Y₂RhAs₂ (space group P6₃/mmc, #194) was studied in r2SCAN, where its ρλ product along the least favorable axis equals 436 ×10⁻¹⁶ Ω m².